Simulation summary

Compound, Symmetry, Case, Theory, Result
Nb3Te4, P63/m, "Bi substituting for Nb, 1 in 12", rev-vdW-DF2, density of electronic states g(E) within roughly 0.4 eV on either side of the Fermi level 0.487 states/eV per atom
Hf2VRh5, Pbam, "Zr substituting for Hf (Zr(Hf)), sublattice concentration 1/8", TASK, density of electronic states g(E) within roughly 0.4 eV on either side of the Fermi level 0.605 states/eV per atom
Pd5Au4Ag2, P-1, "Li substituting for Ag, 1 in 6", PBEsol, density of electronic states g(E) within roughly 0.4 eV on either side of the Fermi level 0.682 states/eV per atom
MnFe2Pt2Ni5, C2/m, "neutral vacancy on the Pt sublattice (V(Pt)), 30 atoms/cell", HSEsol, density of electronic states g(E) within roughly 0.4 eV on either side of the Fermi level 0.299 states/eV per atom; spin polarization near EF -34.88 %; net spin magnetization integrated over the cell 45.58 μB; maximum local spin moment 3.942 μB
TaCr2, Fd-3m, "Mo substituting for Ta (Mo(Ta)), 25% Mo substitution", HSE06, density of electronic states g(E) within roughly 0.4 eV on either side of the Fermi level 0.761 states/eV per atom
Sr2Rh4CuSb3, P-4m2, "neutral Kr interstitial defect (Kr(i)), 30 atoms/cell", HISS, density of electronic states g(E) within roughly 0.4 eV on either side of the Fermi level 0.454 states/eV per atom
TiMo7, R-3m, "neutral vacancy on the Ti sublattice (V(Ti)), 32 atoms/cell", PBEsol, density of electronic states g(E) within roughly 0.4 eV on either side of the Fermi level 0.669 states/eV per atom
La2Ir4ZnGe3, P-4m2, "Hg substituting for Zn (Hg(Zn)), sublattice concentration 1/4", PBEsol, density of electronic states g(E) within roughly 0.4 eV on either side of the Fermi level 0.536 states/eV per atom